DFT results

CaAgO<sub>2</sub> in C2/m was studied in r²SCAN, where its cell volume per atom equals 13.4 Å³ per atom.
MnZnSe<sub>2</sub> in P-4m2 was studied in LDA (remark: not the ground state), where its lowest ω<sub>opt</sub>(Γ) (< 0 if imaginary) equals 89.02 1/cm.
Within HSE06, Ag<sub>2</sub>CdGeSe<sub>3</sub>Te in Cm (+1.6% (010) biaxial strain, out-of-plane dimension fixed) is found to have a theoretical electronic band gap of 0.63 eV.
Within GGA-PBEsol, HgBe3STe3 in Amm2 is found to have a formation energy of -0.37 eV per atom.